Simulation summary

The complex formed by F substituting for O and N substituting for O in cubic yttrium oxide (charge +1, spin 1/2, about C1 symmetry, nucleus: Y with 4 O at 2.16 to 2.30 Å, 1 N at 2.31 Å and 1 F at 2.53 Å, 2.31 Å from the atom with the most spin) was studied in DD-PBE0 on HSE06 geometries (remark: the isotropic part lacks core polarization), where its isotropic ⁸⁹Y hyperfine coupling a equals 8.56 MHz and its axial ⁸⁹Y hyperfine coupling b (A∥ = a + 2b) equals -0.21 MHz.